CrV3 in P4/nmm; LDA; calculated E_gap: 0.00 eV
hcp Ni; PBEsol+DMFT; largest paramagnetic-state d-shell local moment at long times: 0.323 Bohr magnetons; maximum instantaneous local moment of a d shell: 1.040 Bohr magnetons; quasiparticle mass enhancement: 2.245
orthorhombic La3Rh4Ge4 in #71, (001)-plane biaxial strain: +1.5%; r2SCAN; calculated E_gap: 0.00 eV
monoclinic C4H9Cl2F3O3PTeSb in #14; SevenNet-l3i5+D3(BJ) (machine-learned potential); G_Hill: 5.60 GPa; Hill Young's modulus EH: 14.41 GPa; Poisson's ratio νH in the Hill approximation: 0.286
BiSbO2Se in Cmmm, -2.25% biaxial strain in the (001) plane, other dimensions held; B3PW91; calculated E_gap: 0.82 eV
trigonal Ag3AlGa2S6 in #159, +2.4% axial strain in the [11-20] direction; PBEsol+D3; calculated E_gap: 1.02 eV
tetragonal In4NSb3 in #121; PBEsol; bulk modulus B: 55 GPa
trigonal La2CCl2 in #164; MACE-MPA-0+D3(BJ) (machine-learned potential); bulk modulus B: 33 GPa
tetragonal BaBi4O6Br2 in #139; r2SCAN+D3(BJ); bulk modulus B: 45 GPa
cubic Cu3CaTe4 in #215; SevenNet-l3i5 (machine-learned potential); enthalpy of formation: -0.24 eV atom⁻¹
trigonal LaNaSeSO8 in #156, in the LaAgSeSO8 lattice; TPSSh; calculated lowest direct band-gap energy E_dir: 5.163 eV
cubic GeSe in #216, external pressure of 2 GPa; rev-vdW-DF2; density of electronic states g(E) within roughly 0.2 eV on either side of the Fermi level: 0.253 states/eV per atom; mean magnitude of the group velocity on the Fermi surface: 4.249 10⁵ m/s; ΔH relative to the NaCl-type structure: 409.1 meV per atom
rhombohedral Mg3ZnSTe3 in #160; PBEsol (remark: without LO-TO splitting); highest phonon wavenumber at q = 0 (without LO–TO splitting): 358 cm⁻¹
tetragonal MgB2S4 in #87; PBEsol (remark: without LO-TO splitting); highest phonon wavenumber at q = 0 (without LO–TO splitting): 791 cm⁻¹
hexagonal Nb4Zn3 in #191; PET-OMat-S (machine-learned potential); G_Hill: 76.15 GPa; Hill Young's modulus EH: 194.2 GPa; elastic stiffness c11: 245.3 GPa; elastic stiffness c12: 109.4 GPa; elastic stiffness c13: 71.70 GPa; elastic stiffness c33: 298.5 GPa
trigonal Cs2YScSe4 in #164; vdW-DF3-opt2; calculated lowest direct band-gap energy E_dir: 2.128 eV
trigonal Ga3AlTeSe3 in #156, external pressure of 1 GPa; r2SCAN+D3(BJ); directionally averaged hole effective mass (harmonic mean): 0.308 m_e
tetragonal Mg3BN3 in #123, +0.5% axial strain in the [001] direction; GW (G0W0 from HSE06); calculated E_gap: 2.08 eV
BaCaCu8P4 in C2/m, +1.5% biaxial strain in the (100) plane; r2SCAN; maximum first-shell Ba–neighbour separation r_max: 3.578 angstrom; relative change in the (100) interplanar spacing: -0.848 %
tetragonal CeSc2In3 in #123; PET-OMat-S (machine-learned potential); bulk modulus B: 59 GPa
tetragonal MgCdY6Al4 in #123; HSE06; calculated E_gap: 0.00 eV
orthorhombic Pt6Pd5Si in #65; HSE06 (remark: doubtful: it includes the strain energy of another functional's geometry); enthalpy of formation: -0.21 eV atom⁻¹
cubic Lu2Ni2O7 in #227; HISS; volume: 10.1 Å3/atom
rhombohedral MoTiCSi in #160, external pressure of 3 GPa; PET-OMat-S (machine-learned potential); volume: 12.8 Å3/atom
trigonal Hf2NbS5Te in #156; r2SCAN+rVV10; elastic stiffness c33: 40.83 GPa; elastic stiffness c44: 11.97 GPa; Poisson's ratio νH in the Hill approximation: 0.224
rhombohedral Hf2MoS6 in #148, external pressure of 2 GPa; LDA (remark: doubtful); density of electronic states g(E) within roughly 0.2 eV on either side of the Fermi level: 0.641 states/eV per atom
orthorhombic Y2Ni2In in #71; MACE-MPA-0 (machine-learned potential); enthalpy of formation: -0.49 eV atom⁻¹
chalcopyrite CdSnAs2 in I-42d, -1.5% biaxial strain in the (001) plane; r2SCAN; volume: 28.0 Å3/atom
monoclinic CH3Br in #14; rVV10; theoretical density: 2.367 g/cm^3; average nearest-neighbor distance: 1.270 angstrom; unit-cell edge length b: 9.063 angstrom; cell length c: 7.490 angstrom; ∠(a, c) of the conventional cell: 106.6 deg; first-shell ⟨d⟩ at the Br site: 1.982 angstrom
tetragonal CaAc2O4 in #139; PBEsol; volume: 16.7 Å3/atom
CrV2MoN4 in P3m1, P3m1 order with 4% unlike pairs; TPSS; calculated E_gap: 0.00 eV
orthorhombic Cu2ZnSiSe4; PET-OMat-S (machine-learned potential); volume: 21.8 Å3/atom